First-principles data

Crystal & Symmetry & System & Method & Lowest q = 0 optical phonon frequency ν$_{opt}$ (minus sign if imaginary) [cm-1] \\
\hline
InScN$_2$ & R-3m, No. 166 & biaxially strained by +2% in the (10-10) plane, cell otherwise fixed & PBE & 100.8 \\